Calculated properties

- CdSn2CuO4 (P4mm), at 1 GPa: rev-vdW-DF2 ΔV/V0 -3.111 %
- CaFe2S4 (I41/amd), at 3 GPa: DFT (PBE) ΔV/V0 -6.212 %
- SrSnS3 (R3m), at 2 GPa: DFT (PBE) ΔV/V0 -3.801 %
- MnVAsP (P3m1), at 4.5 GPa: DFT (PBEsol) ΔV/V0 -3.020 %